Calculated properties

PtTeO4 [I-4]
functional: DFT-HSE06
calculated band gap: 1.57 eV

Cu2SnCl6 [R3], +3% biaxial strain in (0001), no Poisson relaxation
functional: HSE06+D3(BJ)
calculated band gap: 2.36 eV

AuBr [Cmme]
functional: rev-vdW-DF2
calculated band gap: 1.05 eV

barium dicarbide [C2/m], using the CaC2 cell parameters
functional: DFT-HSE06
remark: doubtful: a control may not isolate what it is meant to, or may not be quite as described
calculated band gap: 2.36 eV

AlIn3P2AsSb [P1], -1% uniaxial strain along [010]
functional: DFT-HSE06
calculated band gap: 1.22 eV

LiZn2AlO4 [I-42m]
functional: r2SCAN+D3(BJ)
calculated band gap: 3.11 eV

KMg2Cd2Sb3 [R-3m]
functional: r2SCAN+D4+SOC
calculated band gap: 0.41 eV

VWS4 [Amm2]
functional: PBEsol+DMFT
calculated band gap: 0.00 eV

YSF [P63mc]
functional: DFT-r2SCAN
calculated band gap: 3.52 eV

Li2MgCdAs2 [P-4m2], using the Li2MgCdP2 cell parameters
functional: DFT-HSE06
calculated band gap: 1.76 eV

ZrCuAl2 [Cmcm]
functional: MS2
calculated band gap: 0.00 eV

MgPt2Al [P4/mmm], using the MgAu2Al cell parameters
functional: DFT-HSE06
calculated band gap: 0.00 eV